Calculated properties

| compound | space group | system | functional | theoretical excess of the least direct gap over the band gap, by the optimally tuned hybrid [eV] |
|---|---|---|---|---|
| Bi2Ba2O5 | P2_1/c | - | an optimally tuned hybrid (PBE-based, with a spin-orbit correction) | 0.11 |
| LaBS3 | Pna2_1 | - | an optimally tuned hybrid (PBE-based, with a spin-orbit correction) | 0.04 |
| PtCaF6 | R-3 | permittivity: HSE06 | an optimally tuned hybrid (PBE-based, from HSE06's permittivity, with a spin-orbit correction) | 0.06 |
| α-BiB3O6 | C2 | - | an optimally tuned hybrid (PBE-based, with a spin-orbit correction) | 0.29 |